DFT results

Crystal, Symmetry, System, Functional, Remark, Result
half-Heusler MgCuSn, -, -, DFT (r2SCAN), -, DOS at the Fermi level (SOC included) 0.33 per eV per atom
orthorhombic SrZn2O3, Immm, T = 300 K, DFT (r2SCAN), -, phonon frequency at which cumulative κ_lat reaches 50% of the total 72 cm^-1; phonon frequency at which cumulative κ_lat reaches 90% of the total 253 cm^-1
Ba4Bi2O, I4mm, -, r2SCAN+SOC, "The undoped crystal's own electrons and holes change the coefficient by 10 μV/K or more up to 10¹⁸ per cm³ at 600 K and up to 10¹⁹ at 900 K, and the second set's often at heavier doping and lower temperature too. Those values hang on the gap, and on giving electrons and holes the same relaxation time. r2SCAN usually makes a gap too narrow. HSE06 gives these bands a gap of 0.49 eV", intrinsic carrier concentration ni at room temperature 2.6e+15 cm^-3; intrinsic carrier concentration ni at T = 600 K 3.3e+17 cm^-3; intrinsic carrier concentration ni at T = 900 K 2.6e+18 cm^-3
monoclinic GdLu3S6, P2_1/m, T = 300 K, DFT (r2SCAN), -, phonon thermal conductivity along the a axis 2.2 W/m-K; lattice contribution to the b-axis thermal conductivity 4.3 W/m-K; lattice thermal conductivity κl in the c direction 3.1 W/m-K